First-principles data

Crystal & Case & Theory & Remark & Result \\
\hline
the reaction W(CO)6* + O* → W(CO)5* + CO2* on W(110) & - & harmonic transition-state theory on optB88-vdW//rev-vdW-DF2 & the same calculation in rev-vdW-DF2 missed its lab check on barriers; a lower minimum lies just before the saddle; DFT didn't follow the whole path & log10 of the forward rate constant in s⁻¹ at 200 °C, per site at unit coverages 11.9; log10 of the forward rate constant in s⁻¹ at 300 °C, per site at unit coverages 11.9; log10 of the forward rate constant in s⁻¹ at 400 °C, per site at unit coverages 11.9 \\
reaction Ru(EtCp)(dmpd)* → Ru(cyclo[C(CHCH3)CHCHCHCH])(dmpd)* + H* on Ru(0001) precovered with 10.1 H per nm² & 1.59 nm² cell, dmpd: 2,4-dimethylpentadienyl & harmonic transition-state theory on optB88-vdW//rev-vdW-DF2 & the same calculation in rev-vdW-DF2 missed its lab check on clean surfaces' barriers; the search may have missed a lower arrangement of the layer; may be too fast, as any rise to the separated fragments isn't counted & log₁₀ of the forward rate constant k_f (s⁻¹) at 200 °C 6.1; log₁₀ of the forward rate constant k_f (s⁻¹) at 300 °C 7.3; log₁₀ of the forward rate constant k_f (s⁻¹) at 400 °C 8.1 \\
cyclo[CH2CHCHCH2CHCHCHCH]* → cyclo[CH2CHCHCHCHCHCHCH]* + H* on Cu(111) & - & harmonic transition-state theory on optB88-vdW//rev-vdW-DF2 & the same calculation in rev-vdW-DF2 missed its lab check on barriers & log₁₀ of the forward rate constant k_f (s⁻¹) at 200 °C 7.8; log₁₀ of the forward rate constant k_f (s⁻¹) at 300 °C 8.9; log₁₀ of the forward rate constant k_f (s⁻¹) at 400 °C 9.6; 300 °C reverse rate constant per site at unit coverages, log10(k/s⁻¹) 6.9; log10 of the reactive uptake coefficient per gas-surface collision at T = 300 °C -2.2 \\
the reaction Ir(CH2CHCH2)2(CH2CCH2)* → Ir(CH2CHCH2)2* + CH2CCH2* on Ir(111) & - & harmonic transition-state theory on RPBE//rev-vdW-DF2 & only an estimate, as no saddle converged; further bonds break past the saddle & log₁₀ of the forward rate constant k_f (s⁻¹) at 200 °C 12.6; log₁₀ of the forward rate constant k_f (s⁻¹) at 300 °C 12.6; log₁₀ of the forward rate constant k_f (s⁻¹) at 400 °C 12.6; 300 °C reverse rate constant per site at unit coverages, log10(k/s⁻¹) 8.0 \\